Calculated properties

Compound  Space group  Method  HSE06 volume at 300 K including vibrational effects [A^3/atom]  HSE06 share of the thermal expansion from γ > 0 modes offset by γ < 0 modes at 300 K [%]
Be6SiO8  P-42m, No. 111  first-order quasi-harmonic phonons in HSE06 (with r2SCAN's k-mesh correction)  7.64  0.00